First-principles data

[DFT (LDA)] Sn₂CdTe₃ in I4/mmm, neutral Te-on-Sn antisite defect (Te_Sn), 30-atom host supercell: DOS within ~0.4 eV of E_F = 0.265 states/eV per atom
[DFT-PBEsol] MgPd2Ga in P4/mmm, Cd substituting for Ga, 1 in 8: DOS within ~0.4 eV of E_F = 0.396 states/eV per atom
[DFT-HSE06] Ni₂Y₂Te in P6̄m2, neutral interstitial Ni (Niᵢ), 35-atom host supercell: DOS within ~0.4 eV of E_F = 0.613 states/eV per atom
[r2SCAN+SOC] SnSc₂As in R3̄m: DOS within ~0.4 eV of E_F = 0.356 states/eV per atom
[DFT-PBEsol] Ir₄Ba₃Ge₁₆ in Fmmm: DOS within ~0.4 eV of E_F = 0.440 states/eV per atom
[PBEsol+U] CdSe in Fm-3m: DOS within ~0.4 eV of E_F = 0.336 states/eV per atom
[DFT (LDA)] MoNb₂Se₂Te₄ in P3m1: DOS within ~0.4 eV of E_F = 0.648 states/eV per atom
[DFT (LDA)] Fe₂Y₃Ge₇ in P2/m: DOS within ~0.4 eV of E_F = 0.582 states/eV per atom
[vdW-DF-C09] hexagonal TiB₂, Nb replacing Ti (Nb_Ti), Nb doping level: 6.25%: DOS within ~0.4 eV of E_F = 0.164 states/eV per atom
[DFT-PBEsol] Ga₂ZnAuSr in I4̄m2, neutral vacancy on the Au sublattice (V_Au), 25-atom host supercell: DOS within ~0.4 eV of E_F = 0.447 states/eV per atom
[DFT-PBEsol] Ta₄SiC₂ in Cmcm: DOS within ~0.4 eV of E_F = 0.364 states/eV per atom
[DFT-HSE06] CoIr₂Ta in Ama2: DOS within ~0.4 eV of E_F = 0.377 states/eV per atom
[DFT (LDA)] L12 Co₃Ta in Pm3̄m: DOS within ~0.4 eV of E_F = 1.156 states/eV per atom
[DFT-r2SCAN] In₃Zr₂Sc in Cmmm, Lu replacing Sc (Lu_Sc), 1 of 6 replaced: DOS within ~0.4 eV of E_F = 0.732 states/eV per atom
[vdW-DF-cx] IrTa in Pmma: DOS within ~0.4 eV of E_F = 0.776 states/eV per atom
[DFT-r2SCAN] URuSb in P-62m: DOS within ~0.4 eV of E_F = 0.843 states/eV per atom, spin polarization near E_F = 69.59 %, maximum atom-resolved spin moment = 2.251 Bohr magnetons